Calculated properties

Calculations on Mg2Hg3S4Se [I-4m2] with PBE0 yield a calculated smallest direct gap of 2.079 eV.
Calculations on La₄As₂SSe₂ [C2/m, #12] (+1% axial strain in the [010] direction) with CHGNet 0.3.0 (machine-learned potential) yield a volume of 29.9 Å³ per atom.